Simulation summary

Crystal; Space group; Functional; Remark; Volume per atom [Å³/atom]
GaAgP2S6; C2; MACE-MPA-0+D3(BJ) (machine-learned potential); -; 20
Ir2ThGe2; P4/nmm; SevenNet-l3i5 (machine-learned potential); -; 19
Cu2CdO3; P2/m; DFT (PBEsol); doubtful: it relaxed to a cell whose proportions differ from the given one's by over 8%; 12
Ga8Sb7P; P3m1; DFT (PBEsol); -; 27
Fr3CsH4O4; P1; PET-MAD-S 1.6 (machine-learned potential); -; 19
Pd3La3Ge; Imm2; DFT (PBEsol); -; 24
ZnMgO2; P-4m2; HSE06 hybrid DFT; -; 12
Pd5Ag; P4/mmm; r2SCAN meta-GGA; -; 15